Computed values

baddeleyite-type HfO₂, Sn substituting for Hf complexed with a missing O atom (Sn_Hf–v_O), charge +1, spin 1/2, on the O site with 3 Hf at a mean 2.08 Å, about C1 symmetry, nucleus: O with 3 Hf at 2.12 to 2.23 Å and 1 Sn at 2.27 Å, 2.27 Å from the atom with the most spin by r²SCAN on HSE06 geometries (remark: this charge is never the stable one; in a test radical the isotropic part was over 25% off the all-electron value) → ¹⁷O Fermi contact term -38.6 MHz, ¹⁷O anisotropic HFCC A_aniso (A∥ = A_iso + 2A_aniso) -6.95 MHz
α-quartz O₂Si [P3₂21], Zr substituting for Si complexed with a missing O atom (Zr_Si–v_O), charge -1, spin 1/2, about C1 symmetry, nucleus: O with 2 Si at 1.60 to 1.62 Å, 3.63 Å from the atom with the most spin by r²SCAN on HSE06 geometries (remark: in a test radical the isotropic part was over 25% off the all-electron value) → ¹⁷O Fermi contact term -8.94 MHz, ¹⁷O anisotropic HFCC A_aniso (A∥ = A_iso + 2A_aniso) -0.91 MHz